formula & symmetry & theory & direct optical absorption onset E$_{onset}$ at 1 μm⁻¹ [eV] & calculated absorption edge offset above E$_g$ [eV] & direct optical absorption onset E$_{onset}$ at 10 μm⁻¹ [eV] & direct-transition absorption coefficient α(589 nm) [per μm] & η$_{max}$ of an ideal 0.5 μm thick solar cell (direct transitions only) [%] \\
\hline
MnZnMg$_{30}$O$_{32}$ & #123 & r2SCAN+U shifted to the HSE06 gap & 6.24 & 1.89 & 6.74 & 0.00 & 0.0 \\
UCrSr$_2$O$_6$ & #14 & r2SCAN+U shifted to the HSE06 gap & 4.48 & 0.65 & 4.75 & 0.00 & 0.0 \\